Computed values

According to rev-vdW-DF2, the surface reaction RuI(ads) → Ru(ads) + I(ads) on Ru(0001) (remark: this method missed its lab check; a pose with a barely broken bond is lower; an earlier saddle may be higher) has a reaction barrier measured from the adsorbed reactant of 0.00 eV. According to r2SCAN+rVV10//rev-vdW-DF2, the reaction Ir(EtCp)(cod)* → Ir(EtCp)* + cod* on Ir(111) precovered with 7.4 O per nm² (1.61 nm² cell, cod: 1,5-cyclooctadiene) (remark: the same calculation in rev-vdW-DF2 missed its lab check on clean surfaces' barriers; includes a transfer of charge that depends on the cell, and is probably overstated; DFT didn't follow the whole path) has a reaction barrier measured from the adsorbed reactant of 1.90 eV.